Computed values

hydroxylated anatase TiO2(001) at a terminal OH coverage of 4.7 nm⁻², Cl atom (in Cl5Si2; bonded to Si; one of 5 alike) of the adsorbed product of the step O-H* + Si2Cl6 → O-Si(SiCl3)Cl2* + HCl (SiCl3 = trichlorosilyl), surface coverage 0.78 nm⁻² / PBEsol ΔSCF on r2SCAN+rVV10 geometries (remark: its lab check passed, but had no case like this; the real surface's full reconstruction is left out; the product may have lower forms) / binding energy Eb of the chlorine 2p3/2 level with respect to the vacuum level of the surface without adsorbates (calibrated to one measured line): 205.26 eV